With GAM, we obtain for NaICl2 (space group No. 194) a lowest Γ-point phonon frequency excluding acoustic modes (imaginary reported as negative) of 26.79 cm⁻¹, a one-third of the trace of the high-frequency dielectric tensor of 3.097 and a zero-frequency electronic refractive index (directional average) of 1.760.